Ba6NiPt2 (C2/m, no. 12) was studied in r2SCAN+rVV10, where its states at the Fermi level equals 0.46 per eV per atom. Within DFT-r2SCAN, La4ZnSi (F-43m, no. 216) is found to have a states at the Fermi level of 0.81 per eV per atom. Mn2MoSe4 (P1, no. 1) was studied in DFT-r2SCAN, where its states at the Fermi level equals 0.24 per eV per atom. Within DFT-r2SCAN, Ca9Ge3N2 (P-3m1, no. 164) is found to have a states at the Fermi level of 0.45 per eV per atom. Within DFT-r2SCAN, Ba5AuIn4 (P4/mmm, no. 123) is found to have a states at the Fermi level of 0.68 per eV per atom. Hf10Si7 (P-31m, no. 162) was studied in DFT-r2SCAN, where its states at the Fermi level equals 0.41 per eV per atom. Within DFT-r2SCAN, SrCuMnS3 (P21/m, no. 11) is found to have a states at the Fermi level of 0.33 per eV per atom. Within DFT-r2SCAN, La3Co2Sn4 (C2/m, no. 12) is found to have a states at the Fermi level of 0.51 per eV per atom. Within DFT-r2SCAN, LiMgPdSn-type MnFeCoGe is found to have a states at the Fermi level of 0.48 per eV per atom. Within DFT-r2SCAN, Mg6PdIn2 (P-62m) is found to have a states at the Fermi level of 0.39 per eV per atom. TiV2B6 (P6/mmm) was studied in DFT-r2SCAN, where its states at the Fermi level equals 0.32 per eV per atom. tungsten mononitride (Cm, no. 8) was studied in DFT-r2SCAN, where its states at the Fermi level equals 0.10 per eV per atom. Within DFT-r2SCAN, Ca2PdIn3 (P63/mmc, no. 194) is found to have a states at the Fermi level of 0.34 per eV per atom. YScIn (P63/mmc, no. 194) was studied in DFT-r2SCAN, where its states at the Fermi level equals 0.93 per eV per atom. CeIrSi2 (Cmcm, no. 63) was studied in DFT-r2SCAN, where its states at the Fermi level equals 0.90 per eV per atom. Within DFT-r2SCAN, Mg2Cu5Zn5 (Pmmm, no. 47) is found to have a states at the Fermi level of 0.34 per eV per atom. Within DFT-r2SCAN, Ti3Ru4Al (Pmmm, no. 47) is found to have a states at the Fermi level of 0.29 per eV per atom. TiTaTe4 (P-3m1) was studied in r2SCAN+rVV10, where its states at the Fermi level equals 0.60 per eV per atom. Within DFT-r2SCAN, Cu2Al3 (R-3m, no. 166) is found to have a states at the Fermi level of 0.30 per eV per atom. Within DFT-r2SCAN, YAu2In3 (Pmc21) is found to have a states at the Fermi level of 0.36 per eV per atom. Within DFT-r2SCAN, PdAu4 (C2/m, no. 12) is found to have a states at the Fermi level of 0.27 per eV per atom. Within DFT-r2SCAN, Sr5Ag2Ga2 (Cmce) is found to have a states at the Fermi level of 0.81 per eV per atom. Within DFT-r2SCAN, Hf2Ru5GeB2 (P4/mbm, no. 127) is found to have a states at the Fermi level of 0.35 per eV per atom. Within DFT-r2SCAN, Hf5NbRu4 (P4/mmm, no. 123) is found to have a states at the Fermi level of 0.41 per eV per atom. Within DFT-r2SCAN, Zn4Ga7Al (P-3m1, no. 164) is found to have a states at the Fermi level of 0.31 per eV per atom. Cr2TaTe6 (C2/m, no. 12) was studied in r2SCAN+rVV10, where its states at the Fermi level equals 0.30 per eV per atom. filled skutterudite EuFe4Sb12 was studied in DFT-r2SCAN, where its states at the Fermi level equals 0.33 per eV per atom. Y2CoRh (Amm2, no. 38) was studied in DFT-r2SCAN, where its states at the Fermi level equals 0.35 per eV per atom. Co5Ir (Amm2, no. 38) was studied in DFT-r2SCAN, where its states at the Fermi level equals 0.80 per eV per atom. Zr3Ag2 (I4/mmm, no. 139) was studied in DFT-r2SCAN, where its states at the Fermi level equals 0.68 per eV per atom. Within DFT-r2SCAN, Ti3VPd (Ima2, no. 46) is found to have a states at the Fermi level of 0.83 per eV per atom. Y2Si (P-62m, no. 189) was studied in DFT-r2SCAN, where its states at the Fermi level equals 0.35 per eV per atom.